[GGA-PBEsol] W-Au compound W3Au (space group Pm-3n, #223): E_form = 0.29 eV atom⁻¹
[GGA-PBEsol] rock-salt InAs (space group Fm-3m): E_form = -0.06 eV atom⁻¹ [experimental value: InAs (ZnS type, F-43m): formation enthalpy = -57.7 kJ/mol (298 K)]
[r²SCAN] V-Ru-Zn compound VRu2Zn (space group Fm-3m, #225): E_form = -0.29 eV atom⁻¹
[PET-OMAD-S (machine-learned potential)] ZrHfSiGeSe8 (space group I-4, #82), 1/1 SL: E_form = -0.69 eV atom⁻¹
[MACE-MPA-0 (machine-learned potential)] BiInMnZr3Hf3 (space group P3, #143), 2/2 SL: E_form = -0.22 eV atom⁻¹
[PET-OMAD-S (machine-learned potential)] indium silver antimonide (InAg3Sb) (space group Pmmn, #59): E_form = 0.02 eV atom⁻¹
[r2SCAN-L] Nb-Co-Rh compound Nb6CoRh (space group P-4m2, #115), 2/2 SL (remark: doubtful: it includes the strain energy of another functional's geometry): E_form = -0.16 eV atom⁻¹
[HSE] Co-In compound CoIn2 (space group I4/mcm, #140) (remark: doubtful): E_form = 0.19 eV atom⁻¹
[HSE] La-Au-In-Ga compound LaAuInGa2 (space group Imm2, #44): E_form = -0.68 eV atom⁻¹
[rMS-RPBEl] Ru2ZrSiGe (space group P4/mmm, #123), 1/1 SL (remark: doubtful: it includes the strain energy of another functional's geometry): E_form = -0.65 eV atom⁻¹
[MS-B86bl] Nb6GeSb (space group P-4m2), 2 + 2 superlattice: E_form = -0.35 eV atom⁻¹
[BEEF-vdW] ZrTaNbN (space group P21/m), 2 + 2 superlattice (remark: doubtful: it includes the strain energy of another functional's geometry): E_form = -0.81 eV atom⁻¹
[RPA@r2SCAN] Zr2GaC (space group R3m): E_form = -0.80 eV atom⁻¹
[optB88-vdW] Lu2H2ClI3 (space group P3m1, #156) (remark: doubtful: it includes the strain energy of another functional's geometry): E_form = -1.55 eV atom⁻¹
[MACE-MPA-0 (machine-learned potential)] MoRuCo (space group P63/mmc): E_form = 0.04 eV atom⁻¹
[PET-OMAD-S (machine-learned potential)] zirconium niobium nitride (ZrNb2N) (space group P4/nmm, #129): E_form = -0.94 eV atom⁻¹
[rev-vdW-DF2] MoTaO4 (space group P2/m): E_form = -2.16 eV atom⁻¹
[r2SCAN+rVV10] powellite (MoCaO4) (remark: doubtful: it includes the strain energy of another functional's geometry): E_form = -2.84 eV atom⁻¹ [experimental value: formation enthalpy = -369.5 kcal/mol (298 K)]
[GGA-PBEsol] hafnium zirconium indium nitride (HfZrInN) (space group P2/c, #13), 2/2 SL: E_form = -1.18 eV atom⁻¹
[optB88-vdW] CuAgO3 (space group C2), 1 + 1 superlattice (remark: doubtful: it includes the strain energy of another functional's geometry): E_form = -0.42 eV atom⁻¹
[GGA-PBEsol] TaNbCr3Co (space group P2/c), 2 + 2 superlattice: E_form = -0.09 eV atom⁻¹
[r²SCAN] silver aluminum gallium sulfide (Ag2AlGaS4) (space group P3m1, #156), 2/2 SL: E_form = -0.68 eV atom⁻¹
[PET-MAD-S 1.6 (machine-learned potential)] Ti3Te2Se (space group R32, #155): E_form = -0.87 eV atom⁻¹
[SCAN] Nb-Pd-In compound Nb4PdIn (space group Cmmm, #65) (remark: doubtful: it includes the strain energy of another functional's geometry): E_form = -0.24 eV atom⁻¹